HfSn$_{2}$GeO$_{8}$ (P2/m) by N12 => volume 11 Å³ per atom
ZrTiSnS$_{6}$ (P3m1) by PET-OMAD-S+D3(BJ) (machine-learned potential) => lowest zone-centre optic mode frequency (negative when imaginary) 34.48 1/cm
Zr$_{3}$Ti$_{3}$AgIn (R3) by HSE06 => ΔH$_{f}$ 0.0 eV per atom
Ti$_{3}$C (Immm) by r²SCAN => ΔH$_{f}$ -0.5 eV per atom
strontium zincate (P3$_{1}$21) by rigid-ion Morse (force field) => bulk elastic modulus 86 GPa
barium orthothiosilicate (P2$_{1}$/m) by AM05 => theoretical bandgap energy 3.1 eV
BaGa2O4 (C2) by DD-RSH-CAM+SOC => theoretical bandgap energy 6.8 eV
beryllium monosulfide (P-3m1) by r²SCAN+D3(BJ) => crystal density 2.188 g cm⁻³, mean distance to the closest neighbouring atom 2.081 angstrom, a 3.458 angstrom, c-axis lattice parameter 6.018 angstrom, average S-site bond length (4 nearest neighbors) 2.110 angstrom; vs experiment: BeS (ZnS type, F-43m): density 2.36 g/cm³